First-principles data

Q: What does PBE give for a two-dimensional (2D) nanosheet of InGaSSe (under an in-plane biaxial strain of +0.75%)?
A: The lowest optical phonon at the zone centre (negative if imaginary) is 50.74 cm⁻¹.